SevenNet-0 (machine-learned potential) gives the (10-10) surface of Mg3Li2Au (P-3m1) (8.0 Å film) a surface energy of 0.61 J m-2.

DFT (r2SCAN) predicts that the orthorhombic PtGe (001) surface (slab thickness = 9.1 Å) has a surface energy of 1.22 J m-2.

PET-MAD-S 1.6 (machine-learned potential) gives a (010)-oriented surface of niobium vanadium phosphide (NbVP2) (Imm2) (slab thickness = 8.2 Å) a surface energy of 2.82 J m-2.

DFT-PBEsol gives a (11-20)-oriented surface of cadmium mercury selenide (CdHg2Se3) (P3m1) (slab thickness = 4.3 Å) a surface energy of 0.20 J m-2.

DFT-PBEsol gives a (11-20)-oriented surface of scandium aluminum oxide (ScAlO3) (R3c) (slab thickness = 5.1 Å) a surface energy of 1.52 J m-2.

DFT-PBEsol gives the BiSbSeTe2 (010) surface (Cm) (slab thickness = 4.3 Å) a surface energy of 0.28 J m-2.

PET-MAD-S 1.6 (machine-learned potential) predicts that a (001)-oriented surface of rhodium silicide (RhSi) (P21/c) (slab thickness = 7.7 Å) has a surface energy of 1.60 J m-2.

DFT-PBE gives the ZnP2O6 (001) surface (C2/c) (slab thickness = 4.7 Å) a surface energy of 0.78 J m-2.

DFT (LDA) gives the GaBP2 (11-20) surface (P3m1) (slab thickness = 5.2 Å) (remark: doubtful: it includes the strain energy of another functional's geometry) a surface energy of 0.96 J m-2.

DFT-PBE predicts that a (001)-oriented surface of hafnium zirconium nitride (HfZr2N3) (Immm) (slab thickness = 4.9 Å) has a surface energy of 2.59 J m-2.

PET-MAD-S 1.6 (machine-learned potential) gives the matlockite-type BaFCl (100) surface (P4/nmm) (slab thickness = 8.7 Å) a surface energy of 0.49 J m-2.

PET-OMAD-S (machine-learned potential) predicts that a (110)-oriented surface of V-Au-Zn compound VAuZn2 (P4/mmm) (slab thickness = 3.9 Å) has a surface energy of 1.44 J m-2.

PET-MAD-S 1.6 (machine-learned potential) predicts that the GeSiP2 (010) surface (Cm) (slab thickness = 5.2 Å) has a surface energy of 0.93 J m-2.

DFT-PBEsol predicts that a (11-20)-oriented surface of indium scandium selenide (InScSe3) (P63/mmc) (slab thickness = 6.5 Å) has a surface energy of 0.46 J m-2.

DFT-PBE gives the (110) surface of Ti2MnCo (P4/mmm) (8.3 Å film) (remark: doubtful: it includes the strain energy of another functional's geometry) a surface energy of 2.48 J m-2.

PET-OMat-S (machine-learned potential) predicts that a (001)-oriented surface of ruthenium nickel silicide (RuNiSi2) (P21) (slab thickness = 9.1 Å) has a surface energy of 1.81 J m-2.

BLYP predicts that a (11-20)-oriented surface of gallium aluminum arsenide (GaAlAs2) (R3m) (slab thickness = 10.0 Å) (remark: doubtful: it includes the strain energy of another functional's geometry) has a surface energy of 0.53 J m-2.

DFT-PBEsol gives a (010)-oriented surface of indium gallium aluminum arsenide (InGaAlAs3) (Imm2) (slab thickness = 8.2 Å) a surface energy of 0.66 J m-2.

PW91 gives the face-centered cubic Co (001) surface (slab thickness = 3.5 Å) (remark: doubtful: it includes the strain energy of another functional's geometry) a surface energy of 2.42 J m-2. As measured, Co (Fm-3m) has a mean surface energy of 1.95 J/m² (solid-vapour, near melting point).

vdW-DF-cx gives a (100)-oriented surface of lead tin selenide (Pb4SnSe5) (I4/mmm) (slab thickness = 4.3 Å) (remark: doubtful: it includes the strain energy of another functional's geometry) a surface energy of 0.39 J m-2.

r2SCAN+rVV10 gives the (010) surface of NiTi (P21/m) (9.9 Å film) (remark: doubtful: it includes the strain energy of another functional's geometry) a surface energy of 2.64 J m-2.

rigid-ion Morse (force field) predicts that a (10-10)-oriented surface of magnesium zinc oxide (MgZn5O6) (P31m) (slab thickness = 9.9 Å) has a surface energy of 1.28 J m-2.

DFT-PBEsol predicts that the GaInAsSb (11-20) surface (P3m1) (slab thickness = 4.3 Å) has a surface energy of 0.43 J m-2.

DFT-PBEsol gives the In2PSb (11-20) surface (R3m) (slab thickness = 8.9 Å) (remark: doubtful: it includes the strain energy of another functional's geometry) a surface energy of 0.46 J m-2.